We ran r2SCAN+rVV10 on a parallel bilayer of MoSi2N4 with its upper layer shifted 1/6 of the cell's long diagonal from AbBcBbA AbBcBbA stacking (at +4% biaxial strain, sites lettered from the bottom, anions in capitals, AbBcBbA BcCaCcB is at 1/3) (remark: not checked against measurements) and found that its ΔE w.r.t. AbBcBbA BcCaCcB stacking is 49.39 meV per unit cell, its vertical distance between the nearest atomic planes of adjacent layers is 3.282 angstrom and its electrostatic potential step Δφ across the slab (vacuum above minus below) is 37.2 mV.
We ran optB86b-vdW on a bilayer of WSiGeN4 (N-Si-N-W-N-Ge-N from the bottom) on WSi2N4 in AbBcBbA CaAbAaC stacking (sites labeled bottom to top, uppercase for anions and lowercase for cations, strained to the same lattice parameter) (remark: not checked against measurements) and found that its ΔE w.r.t. AbBcBbA BcCaCcB stacking is 0.04 meV per unit cell, its vertical distance between the nearest atomic planes of adjacent layers is 2.990 angstrom, its electrostatic potential step Δφ across the slab (vacuum above minus below) is -695.0 mV, its frequency of the shearing vibration between rigid layers is 14.8 cm⁻¹ and its rigid-layer LBM frequency is 26.6 cm⁻¹.